First-principles data

Crystal	Space group	System	Functional	Remark	Result	experiment
berndtite (SnS2)	P-3m1, no. 164	-1.5% (0001) biaxial strain	PBEsol on HSE06 bands + spin-orbit coupling	-	isotropically averaged electron mobility μe at 300 K 73.61 cm²/Vs; average electron mobility in the strained plane at 300 K 80.98 cm²/Vs; μn (300 K, normal to strain plane) 58.87 cm²/Vs	SnS2 (P-3m1): electron mobility = 46 cm²/(V s) (single crystal, 298 K, n-type, vapor transport, annealed 500 C in sulfur)
ZnMgO2	P3m1, no. 156	+2% (0001) biaxial strain	PBEsol on HSE06 bands + spin-orbit coupling	-	isotropically averaged electron mobility μe at 300 K 160.6 cm²/Vs; average electron mobility in the strained plane at 300 K 188.9 cm²/Vs; μn (300 K, normal to strain plane) 103.8 cm²/Vs	-
AlSb	F-43m	-	PBEsol on HSE06 bands + spin-orbit coupling	-	isotropically averaged electron mobility μe at 300 K 344.2 cm²/Vs; electron mobility parallel to the applied stress at 300 K 344.2 cm²/Vs; mean transverse electron mobility (⊥ to the loading axis, 300 K) 344.2 cm²/Vs; directionally averaged hole mobility at 300 K 462.9 cm²/Vs; μp (∥ stress, 300 K) 462.9 cm²/Vs; mean transverse hole mobility μh (⊥ loading axis, T = 300 K) 462.9 cm²/Vs	electron mobility = 200 cm²/(V s) (ZnS type), hole mobility = 0.042 m²/(V s) (300 K, pure)
AlBAs2	P-4m2, no. 115	+1% (001) biaxial strain	PBEsol on HSE06 bands + spin-orbit coupling	doubtful	isotropically averaged electron mobility μe at 300 K 270.2 cm²/Vs; average electron mobility in the strained plane at 300 K 352.4 cm²/Vs; μn (300 K, normal to strain plane) 105.8 cm²/Vs; directionally averaged hole mobility at 300 K 762.7 cm²/Vs; hole mobility μ⊥ at 300 K (perpendicular to the strain plane) 686.1 cm²/Vs	-
AlBP2	P3m1, no. 156	-1.5% [1-100] uniaxial strain	PBEsol on HSE06 bands + spin-orbit coupling	-	isotropically averaged electron mobility μe at 300 K 880.3 cm²/Vs; electron mobility parallel to the applied stress at 300 K 474.6 cm²/Vs; mean transverse electron mobility (⊥ to the loading axis, 300 K) 1083 cm²/Vs; directionally averaged hole mobility at 300 K 405.5 cm²/Vs; μp (∥ stress, 300 K) 775.7 cm²/Vs; mean transverse hole mobility μh (⊥ loading axis, T = 300 K) 220.5 cm²/Vs	-
AlYN2	P3m1, no. 156	+3% (0001) biaxial strain	PBEsol on HSE06 bands + spin-orbit coupling	-	isotropically averaged electron mobility μe at 300 K 306.4 cm²/Vs; average electron mobility in the strained plane at 300 K 351.4 cm²/Vs; μn (300 K, normal to strain plane) 216.7 cm²/Vs	-
cubic Li2S	-	-	PBEsol on HSE06 bands + spin-orbit coupling	-	isotropically averaged electron mobility μe at 300 K 130.2 cm²/Vs	-
tetragonal rutile SnO2	-	-2% (001) biaxial strain	PBEsol on HSE06 bands + spin-orbit coupling	-	isotropically averaged electron mobility μe at 300 K 309.6 cm²/Vs; average electron mobility in the strained plane at 300 K 263.4 cm²/Vs; μn (300 K, normal to strain plane) 401.9 cm²/Vs	unstrained SnO2 (rutile, P42/mnm): electron mobility = 250 cm²/(V s)